1. amorphous InGaO_x (In/Ga = 3/1), In atom (bonded to 6 O; 3.17 Å from the defect) at interstitial H (charge +1; as a hydroxyl; nearest metals Ga at 2.4 Å, In at 2.6 Å, In at 2.7 Å, In at 2.9 Å and In at 3.1 Å): r2SCAN (remark: such values missed their lab check, which had only other elements; a learned potential made the glass) ¹¹⁵In nuclear quadrupole coupling constant (C_Q) 150 MHz, EFG tensor asymmetry 0.34
2. amorphous In-Ga-Zn-O (In:Ga:Zn = 3:1:2), In atom (bonded to 5 O and 1 H; to 5 O without the defect; 1.95 Å from the defect) at interstitial H (charge -1; as H on metal; nearest metals In at 1.9 Å, In at 2.0 Å, Zn at 2.3 Å, Zn at 2.8 Å and In at 3.2 Å): HSE06 on r2SCAN geometries (remark: such values missed their lab check, which had only other elements; a learned potential made the glass; usually not the lowest form at this charge) ¹¹⁵In nuclear quadrupole coupling constant (C_Q) 242 MHz
3. amorphous In-Ga-Zn-O (In:Ga:Zn = 4:1:1), In atom (bonded to 6 O; 2.89 Å from the defect) at interstitial H (charge -1; as H on metal; nearest metals In at 1.9 Å, In at 2.0 Å, In at 2.7 Å, In at 2.9 Å and In at 3.5 Å): r2SCAN (remark: such values missed their lab check, which had only other elements; a learned potential made the glass; usually not the lowest form at this charge) ¹¹⁵In nuclear quadrupole coupling constant (C_Q) -215 MHz, EFG tensor asymmetry 0.79
4. amorphous In2O3, In atom (bonded to 6 O; 2.25 Å from the defect) at an O vacancy holding one H (charge +1; as H on metal; the missing O was bonded to 4 In; nearest metals In at 1.9 Å, In at 2.2 Å, In at 2.2 Å, In at 2.7 Å and In at 3.4 Å): HSE06 on r2SCAN geometries (remark: such values missed their lab check, which had only other elements; a learned potential made the glass) ¹¹⁵In nuclear quadrupole coupling constant (C_Q) 208 MHz
5. amorphous InZnO_x (In/Zn = 5/1), In atom (neighbours O at 2.03, 2.18, 2.22, 2.24, 2.24 and 2.32 Å; nearest metal In at 3.19 Å; 2.56 Å from the defect) at interstitial H (charge +1; as a hydroxyl; nearest metals Zn at 2.5 Å, In at 2.6 Å, In at 2.7 Å, In at 2.9 Å and In at 3.1 Å): r2SCAN (remark: such values missed their lab check, which had only other elements; a learned potential made the glass) ¹¹⁵In nuclear quadrupole coupling constant (C_Q) -247 MHz, EFG tensor asymmetry 0.16
6. amorphous In-Zn oxide (In:Zn = 2:1), In atom (bonded to 6 O; 3.71 Å from the defect) at interstitial H (charge -1; as a hydroxyl; nearest metals In at 2.2 Å, In at 2.5 Å, Zn at 2.5 Å, In at 2.9 Å and Zn at 3.2 Å): HSE06 on r2SCAN geometries (remark: such values missed their lab check, which had only other elements; a learned potential made the glass; it may ionize in a larger cell; metals trap two of the electrons, and in HSE06 such forms are almost never as stable as charge +1) ¹¹⁵In nuclear quadrupole coupling constant (C_Q) 72 MHz
7. amorphous In-Ga-Zn oxide (In:Ga:Zn = 2:1:3), In atom (bonded to 5 O; 2.90 Å from the defect) at interstitial H (charge -1; as a hydroxyl; nearest metals Ga at 2.3 Å, In at 2.7 Å, Zn at 2.7 Å, In at 2.9 Å and In at 3.0 Å): HSE06 on r2SCAN geometries (remark: such values missed their lab check, which had only other elements; a learned potential made the glass; the structure isn't a minimum in HSE06; it may ionize in a larger cell; metals trap two of the electrons, and in HSE06 such forms are almost never as stable as charge +1) ¹¹⁵In nuclear quadrupole coupling constant (C_Q) -238 MHz
8. amorphous In-Ga-Zn-O (In:Ga:Zn = 5:1:3), In atom (bonded to 6 O; 3.48 Å from the defect) at an O vacancy (charge +2; the missing O was bonded to 2 In and 2 Zn; nearest metals Zn at 2.4 Å, In at 2.6 Å, Zn at 2.6 Å, In at 2.7 Å and In at 3.3 Å): LAK on r2SCAN geometries (remark: such values missed their lab check, which had only other elements; a learned potential made the glass; includes a lasting rearrangement of the glass) ¹¹⁵In nuclear quadrupole coupling constant (C_Q) -181 MHz